DFT results

formula; space group; theory; result; observed
monoclinic vanadium(IV) oxide; P2_1/c; r²SCAN+U+rVV10; density 4.68 g/cc; density 4.65 g/cm³ (specific gravity)
TaRh; P4/mmm; PBEsol; bulk modulus B 262 GPa; -
Y2Si4CN6; P2_1/c; HSE06; calculated band gap 4.35 eV; -
rubidium tribromoplumbate; Pnma; DD-r²SCANH with spin-orbit coupling; calculated band gap 4.09 eV; -